formula; symmetry; case; theory; remark; surface energy per unit area [J m-2]; experiment
C; Immm; (101) surface; r²SCAN+rVV10; -; 0.09; C (graphite, P63/mmc): mean surface energy = 0.11 J/m² (powder)
Ca2 P3 Pd7 Zn1; I-4m2, No. 119; (116) face; r²SCAN; -; 1.14; -
LuI2; P-3m1; (01-12) surface; r²SCAN+D4; perhaps lowered by a distortion; 0.23; -
Ag2 Cd1 S6 Se2 Sn3; R-3m, No. 166; (01-15) face; r²SCAN+rVV10; -; 0.61; -
Fe1 Ge3 Ni5; P6_3/mcm, No. 193; (0001) face; r²SCAN; -; 1.38; -
Ge12 O48 Pb1 Si11; C2, No. 5; (100) face; r²SCAN; -; 1.23; -
O4 Si1 V2; Fd-3m, No. 227; (311) face; r²SCAN+U; may be polar; 1.92; -
F3 O3 Se1 Ta1; P3, No. 143; (10-12) face; r²SCAN+rVV10; -; 0.46; -
As1 Cu6; P6_3/m, No. 176; (12-30) face; r²SCAN; -; 1.06; -
Ni2SiO4 spinel; -; (100) face; r²SCAN; may be polar; 2.17; -
Co1 Si1 Te1; P2_1/c, No. 14; (001) face, ISPIN = 1; r²SCAN+rVV10; -; 1.24; -
C5 Cs9 Pd5; R-3, No. 148; (10-11) face; r²SCAN; -; 0.34; -
Nb2InC MAX phase; P63/mmc; (0001) surface; r²SCAN+rVV10; -; 2.17; -
Ca1 Mg1 O6 Sr1 Te1; Pc, No. 7; (010) face; r²SCAN; -; 1.36; -
Ga2 S2 Si1; P-3m1, No. 164; (01-14) face; r²SCAN+D4; perhaps lowered by a distortion; 0.95; -
Mg22 Sn1 Te24; Pmm2, No. 25; (111) face; r²SCAN; -; 0.49; -
C4 N2 Nb2 O2 W5; P6_3/mmc, No. 194; (0001) face; r²SCAN; -; 2.08; -
Ca1 Ge3 Ni1; I4mm, No. 107; (101) face, ISPIN = 1; r²SCAN; -; 0.92; -
Al1 Os2 Re2 V3 W2; I4/mmm, No. 139; (001) face; r²SCAN; -; 3.26; -
Hf5 Mg3 O13; R-3, No. 148; (40-41) face; r²SCAN; -; 1.01; -
TaTe2; R3m; (0001) surface; r²SCAN+rVV10; -; 0.19; -
Er2 Rb3 S6 Sb1; C2/m, No. 12; (20-1) face; r²SCAN; -; 0.44; -
Ca3Sc8ThO16; P21; (101) surface; r²SCAN; -; 1.10; -
Cs2 Mg1 O4 Ti1; Pca2_1, No. 29; (101) face; r²SCAN+rVV10; -; 0.72; -